## V$_8$MoGe (#10)
r2SCAN results
remark: the magnetic order is undecided
maximum local magnetic moment: 0.22 μ_B
μ$_{0M}$: 0.03 T
unsigned degree of spin polarisation at E$_F$: 5 %
lowest energy among non-FM spin configurations, referenced to FM: 0.0 meV per magnetic atom

## MnTiTe$_2$ (#58)
r2SCAN+rVV10 results
maximum local magnetic moment: 4.30 μ_B
μ$_{0M}$: 0.00 T
unsigned degree of spin polarisation at E$_F$: 0.00 %
lowest energy among non-FM spin configurations, referenced to FM: -99 meV per magnetic atom

## eta-Nb$_3$Fe$_3$N
r2SCAN results
maximum local magnetic moment: 2.74 μ_B
μ$_{0M}$: 0.87 T
unsigned degree of spin polarisation at E$_F$: 89 %
lowest energy among non-FM spin configurations, referenced to FM: 87 meV per magnetic atom

## Mn$_2$CrSbS$_6$ (#12)
r2SCAN+U+rVV10 results
maximum local magnetic moment: 4.02 μ_B
μ$_{0M}$: 0.63 T
unsigned degree of spin polarisation at E$_F$: 98 %
lowest energy among non-FM spin configurations, referenced to FM: 12 meV per magnetic atom

## WRuIr$_2$Pt (#11)
r2SCAN results
remark: the magnetic order is undecided
maximum local magnetic moment: 0.37 μ_B
μ$_{0M}$: 0.00 T
unsigned degree of spin polarisation at E$_F$: 0.00 %
lowest energy among non-FM spin configurations, referenced to FM: -1 meV per magnetic atom

## Co$_{10}$Ni$_5$Pt$_4$Ge (#123)
r2SCAN results
remark: the magnetic order is undecided
maximum local magnetic moment: 2.13 μ_B
μ$_{0M}$: 1.15 T
unsigned degree of spin polarisation at E$_F$: 62 %
lowest energy among non-FM spin configurations, referenced to FM: 2 meV per magnetic atom

## LaRuSiO$_5$ (#166)
r2SCAN results
remark: the magnetic order is undecided
maximum local magnetic moment: 0.57 μ_B
μ$_{0M}$: 0.12 T
unsigned degree of spin polarisation at E$_F$: 100 %
lowest energy among non-FM spin configurations, referenced to FM: 1 meV per magnetic atom

## Ga$_2$VO$_4$ (#74)
r2SCAN+U results
maximum local magnetic moment: 2.15 μ_B
μ$_{0M}$: 0.00 T
unsigned degree of spin polarisation at E$_F$: 0.00 %
lowest energy among non-FM spin configurations, referenced to FM: -119 meV per magnetic atom

## CoF$_4$ (#166)
r2SCAN+U results
remark: the magnetic order is undecided
maximum local magnetic moment: 2.29 μ_B
μ$_{0M}$: 0.16 T
lowest energy among non-FM spin configurations, referenced to FM: -12.3 meV per magnetic atom

## Fe$_4$Ge$_3$ (#166)
r2SCAN results
maximum local magnetic moment: 2.66 μ_B
μ$_{0M}$: 0.00 T
unsigned degree of spin polarisation at E$_F$: 0.00 %
lowest energy among non-FM spin configurations, referenced to FM: -8 meV per magnetic atom

## Sn$_2$IrO$_6$ (#136)
r2SCAN+rVV10 results
remark: the magnetic order is undecided
maximum local magnetic moment: 0.47 μ_B
μ$_{0M}$: 0.00 T
lowest energy among non-FM spin configurations, referenced to FM: -1 meV per magnetic atom

## CoPt$_2$Te$_4$ (#164)
r2SCAN+rVV10 results
remark: the magnetic order is undecided
maximum local magnetic moment: 2.21 μ_B
μ$_{0M}$: 0.12 T
unsigned degree of spin polarisation at E$_F$: 11 %
lowest energy among non-FM spin configurations, referenced to FM: 1 meV per magnetic atom

## VOSe (#12)
HSE06+D3 results
maximum local magnetic moment: 1.34 μ_B
μ$_{0M}$: 0.26 T

## CoPdCu6 (Fm-3m)
r2SCAN results
maximum local magnetic moment: 1.90 μ_B
μ$_{0M}$: 0.00 T
unsigned degree of spin polarisation at E$_F$: 0.00 %
lowest energy among non-FM spin configurations, referenced to FM: -6 meV per magnetic atom

## Ca2CoAlO5 (P21/c)
r2SCAN+U results
maximum local magnetic moment: 2.88 μ_B
μ$_{0M}$: 0.00 T
lowest energy among non-FM spin configurations, referenced to FM: -3 meV per magnetic atom

## Cr$_2$Mo$_4$O$_9$ (#165)
r2SCAN+U results
maximum local magnetic moment: 2.43 μ_B
μ$_{0M}$: 0.00 T
lowest energy among non-FM spin configurations, referenced to FM: -192 meV per magnetic atom